Simulation summary

Q: What does a mean-field microkinetic model on RPBE//rev-vdW-DF2 (worse than guessing on published processes) give for TiI₄/SiH₄/H₂ thermal ALD of Ti₅Si₃ (dosed in that order) on Si/Ti-terminated Ti₅Si₃(0001) (doses: 10 Pa for 2 s then 100 Pa for 10 s then 100 Pa for 10 s, with 5 s purges) (remark: this model missed its lab check; self-limited growth)?
A: The net number of Si atoms deposited per unit area per cycle at 200 °C is 0.64 atoms/nm² and the net number of Ti atoms deposited per unit area per cycle at 200 °C is 0.92 atoms/nm².

Task: estimate the HSE06 result for the Zn–Li complex (Zn_Ga–Li_Zn) in InGaZnO₄ (space group P2/m) (Ga and Zn ordered in rows, charge +1, spin 3/2, about C1 symmetry, nucleus: Ga with 5 O at 1.87 to 2.14 Å, 1.91 Å from the atom with the most spin) (remark: the sign means little, as η is near 1).
Answer: C_Q(⁶⁹Ga) -13.4 MHz and quadrupolar asymmetry parameter η_Q 0.91

Task: estimate the r2SCAN result for N on O's site in monoclinic HfO2 (space group P21/c) (threefold O site, charge +4, 1 unpaired electron, N relaxed off the site, like an interstitial beside a vacancy).
Answer: distance r(N–O) to the 3rd nearest of the O atoms adjacent to N or to its site before relaxation 2.51 angstrom, N–O stretching force constant for the 3rd nearest O among the neighbors of N and of its initial site 1.8 eV/Å², distance r(N–Hf) to the 2nd nearest of the Hf atoms adjacent to N or to its site before relaxation 2.51 angstrom, N–Hf stretching force constant for the 2nd nearest Hf atom among the neighbors of N and of its initial site 1.1 eV/Å², distance r(N–Hf) to the 3rd nearest of the Hf atoms adjacent to N or to its site before relaxation 2.75 angstrom and N–Hf stretching force constant for the 3rd nearest Hf among the neighbors of N and of its initial site 3.2 eV/Å²

Q: What does ωB97M-V/C-PCM//B3LYP-D4 give for acid hydrolysis of the Hf–O bond in the HfO₂ cluster model Hf(OH)₃-OHf(OH)₃ by aqueous H₃O⁺ (extra explicit H2O: 4, etchant: 1 mol/L, reaction type: hydrolysis) (remark: this method missed its lab check; the change with temperature is unreliable; the metal has fewer neighbors than in many solids, so may react far more easily than its film; the metal may hold too few waters; ωB97M-V's barriers on metals are below measured ones; forms with a further bridge, which can be much lower, were left out)?
A: The log10 of the pseudo-first-order Eyring rate constant per bond in s⁻¹ at 80 °C and 1 mol/L etchant is 2.7 and the log10 of the pseudo-first-order Eyring rate constant per bond in s⁻¹ at 160 °C and 1 mol/L etchant is 4.5.